a-HfO2 covered by crystalline Ni, with 4.5 O/nm² at the interface; r²SCAN (remark: a learned potential made the glass; this method failed its lab check); WF_eff: 5.522 eV